First-principles data

compound, symmetry, experimental value, theory, total (electronic + ionic) dielectric constant
melilite-type Eu2MgSi2O7, -, -, PBEsol+U, 9.1
Dy2O3, Ia-3, "static permittivity 11 (bixbyite, approximate value)", r²SCAN, 12.8
BaMo(PO4)2, P-1, -, r²SCAN+U and HSE06, 11.0
MgSe, R3m, -, r²SCAN and r²SCAN+rVV10, 6.7
CrTiWO6, P4_2nm, -, r²SCAN+U and HSE06, 34.8
ZnSbAsO6, P-31c, -, r²SCAN, 13.3
BaSr2S3, P-3m1, -, r²SCAN and r²SCAN+rVV10, 11.0
Sb2TeS2, R3m, -, r²SCAN and r²SCAN+rVV10, 217.0
zinc-blende aluminum phosphide, -, static permittivity 9.8 (zincblende), r²SCAN, 9.5
cubic strontium fluoride, -, static permittivity 6.48, r²SCAN, 6.6
RbNaS, P4/nmm, -, r²SCAN and r²SCAN+rVV10, 7.4
promethium oxide, C2/m, -, r²SCAN, 26.6